First-principles data

| Formula | Space group | System | Theory | Remark | Result |
|---|---|---|---|---|---|
| zinc(II) oxide | - | Ce substituting for Zn (CeZn) | r²SCAN | - | net atomic charge of Ce from Bader analysis, defect charge state +2 2.30 e; net atomic charge of Ce from Bader analysis, defect charge state +1 2.08 e |
| CH4N2O in aqueous solution | - | singlet; ligand, in any protonation state: urea | B3LYP-D4/C-PCM with 12 explicit outer waters | - | mean H-bond count with outer waters (solute as donor) 2.3; mean H-bond count with outer waters (solute as acceptor) 3 |
| a-In-Zn-O (cation ratio In:Zn = 1:1) | - | O atom (bonded to 2 In and 2 Zn; 3.30 Å from the defect) at interstitial H (charge -1; as H on metal; nearest metals In at 1.8 Å, Zn at 2.3 Å, Zn at 2.7 Å, Zn at 2.9 Å and Zn at 3.0 Å) | HSE06 on r²SCAN geometries | such values missed their lab check; a learned potential made the glass; usually not the lowest form at this charge; includes a lasting rearrangement of the glass | ¹⁷O quadrupolar coupling constant C_Q -1.34 MHz |
| gas-phase dissociative ionization e⁻ + NHiPr → iPr⁺ + NH + 2 e⁻ | - | parent molecule: isopropylaminyl radical | CCSD(T)//ωB97X-D3(BJ) | not checked against measurements | thermodynamic energy threshold E_thr at 0 K 10.69 eV |
| monoclinic hafnia | P21/c | Se substituting for O (SeO), on the O site with 3 Hf neighbours at a mean 2.08 Å, net spin 0 μB at charge 0 and 1 μB at charge -1 | DD-r²SCAN | such values missed their lab check | Franck–Condon relaxation energy in charge state 0 after a vertical transition from charge state -1 1.02 eV; Huang–Rhys factor on the q = 0 potential energy surface, starting from the q = -1 structure 28; effective phonon energy ħΩ in charge state 0, along the 0/-1 configuration coordinate 30 meV; effective phonon energy ħΩ in charge state -1, along the 0/-1 configuration coordinate 27 meV |
| gaseous tetraethoxozirconium (Zr(OEt)4) | - | C atom (bonded to 3 H and C; one of 4 alike), isolated molecule | r²SCAN ΔSCF on r²SCAN+rVV10 geometries | its lab check passed, but lacked some of these elements | C 1s binding energy (referenced to the vacuum level, calibrated to one measured line) 290.32 eV; ΔEB(C 1s) relative to C bound to 4 H in CH4(g) -0.52 eV; initial-state component of the C 1s binding energy shift with respect to C coordinated by 4 H atoms in gaseous CH4 0.18 eV; final-state component ΔE_final of the C 1s shift from C bonded to 4 H in CH4 gas -0.70 eV |
| one K atom on a free-standing pristine WSe2 monolayer with the trigonal prismatic 1H structure | - | - | RPBE on r²SCAN+rVV10 geometries | not checked against measurements | through-sheet diffusion barrier from where the atom lands 8.77 eV |
| the reaction Ru(C2H5)* → Ru* + C2H5* on Ru(0001) | - | - | rev-vdW-DF2 | - | r(Ru···C) of the scissile bond in the transition structure 2.61 Å; absolute value of the transition-state imaginary frequency, frozen slab 123 cm⁻¹; net Bader charge of the adsorbate at the transition state -0.23 e; ZPVE correction to the forward barrier height -0.04 eV |
| pristine am-InGaZnO4 surface | - | surface Ga atom (bonded to 3 O, and to F of the adsorbate; 1.7 Å below the adsorbate-free surface's top heavy atom; one of 2 alike) beside reacted NF3 (split into NO (with O from the slab, on O), F (on In and Zn) and 2 × F (on Ga)), coverage 0.86 per nm² | r²SCAN ΔSCF on r²SCAN+rVV10 geometries | its lab check passed, but had no case like this; one small patch, and a learned potential made the glass; other products may be lower | Ga 2p3/2 relative binding energy (substrate line set to zero) -0.12 eV; initial-state contribution to the Ga 2p3/2 core-level shift relative to the substrate peak -0.61 eV; final-state (screening) contribution to the Ga 2p3/2 binding energy shift from the substrate line 0.49 eV |
| [Co(H2O)6]³⁺ + C6H4N3⁻ ⇌ [Co(C6H4N3)(H2O)5]²⁺ + H2O in water | - | ligand, in any protonation state: benzotriazole | ωB97M-V/C-PCM//B3LYP-D4 with no outer waters | the same calculation in ωB97M-V/SMD missed its lab check; a ligand is largely a radical, so the oxidation state is only formal | log10 K_assoc at T = 25 °C 37.2 |
| p(2×2)-O/Ir(111) (0.25 ML, fcc hollow) | - | Ta atom (in Cl4Ta; bonded to 4 Cl, and to O and 2 Ir of the surface) of reacted TaCl5 (split into Cl4Ta (on Ir and O) and Cl (on Ir)), coverage 0.98 per nm² | r²SCAN+rVV10 | other products may be lower | length of the shortest tantalum–chlorine bond 2.30 Å; d_max(Ta–Cl) 2.79 Å; Ta–O bond length to the surface 1.80 Å; shortest Ta–Ir bond length to the surface 2.61 Å; longest adsorbate–surface Ta–Ir bond 3.06 Å; height above the topmost non-hydrogen atom of the adsorbate-free surface 1.1 Å |
| (NH2 + H)/Si(100)-(2×1) (one pair per dimer, all NH2 on one side of the row) | - | C atom (in CO; bonded to O, and to N and Si of the surface) of reacted CO (turned into CH2NO (with NH2 from the slab, on Si)), coverage 0.85 per nm² | HSE06 ΔSCF on r²SCAN+rVV10 geometries | not checked against measurements; other products may be lower; less sure, as electrons probably drifted into a level that the hole pulls down | chemical shift ΔEb of the carbon 1s binding energy relative to carbon bonded to oxygen in CO vapour -5.28 eV |